Calculated properties

crystal & symmetry & case & method & remark & result \\
\hline
Ni2CuBi4 & P21/m, no. 11 & point defect Ag_Cu, 1 out of 4 & WC & - & DOS within ~0.4 eV of E_F 0.405 states/eV per atom \\
Y4SnPTe2 & P2/m, no. 10 & point defect P_Te× (site 2 of 2), 32-atom supercell & DFT (LDA) & - & DOS within ~0.4 eV of E_F 0.305 states/eV per atom \\
AuCuSn2 (11-20) & R-3, no. 148 & slab thickness = 11.0 Å & DFT-r2SCAN & - & WF 4.46 eV \\
La2Ni4AlP3 & P-4m2 & neutral Al-on-P antisite (4-fold site), 30-atom cell, from the pure elements & DFT-PBEsol & - & ΔE_f 0.78 eV \\
Mg3Bi2 (0001) & R-3c, no. 167 & slab thickness = 11.5 Å & DFT-PBEsol & - & surface energy per unit area 0.39 J m⁻² \\
InGa7Te2Se6 & P1 & neutral Ga vacancy (site 1 of 7), 32-atom cell & PBEsol+D3(BJ) & - & calculated maximum bandgap in the neighbourhood of the Fermi energy 0.251 eV; calculated highest occupied to lowest unoccupied eigenvalue gap 0.000 eV \\
Ti2Ir3Pt3 & Pmmm & neutral Ir-on-Pt antisite (next to 6 Ir, 2 Pt and 4 Ti), 32-atom cell & DFT-r2SCAN & - & DOS within ~0.4 eV of E_F 0.435 states/eV per atom \\
ScBiSb2Se6 & Cm & sheet, 1 layer & rVV10 & - & formation energy per atom -0.55 eV per atom \\
PuPt2Si2 & P4/nmm, no. 129 & - & DFT-r2SCAN & not the ground state & DOS within ~0.4 eV of E_F 0.847 states/eV per atom; spin polarisation in the vicinity of the Fermi level 46.19 %; largest atomic spin magnetic moment 5.021 μB \\
La2Pd3AuAs4 & P-4m2, no. 115 & point defect V_La×, supercell size: 30 atoms, reference: pure elements & DFT-HSE06 & doubtful: it includes the strain energy of another functional's geometry & ΔE_f 4.87 eV \\
NaAgCd2In2S6 & Pm & - & DFT-PBEsol & - & length of lattice vector a 5.932 angstrom; cell length b 4.073 angstrom; c-axis lattice parameter 12.44 angstrom; calculated density 4.298 g/cm³; ⟨d_NN⟩ 2.482 angstrom; cell angle beta (conventional cell) 90.06 deg \\
Sc3SiTe2 & C2/m, no. 12 & point defect Sn_Si, 1 out of 6 & GAM & doubtful: it includes the strain energy of another functional's geometry & energy of substitution 0.67 eV \\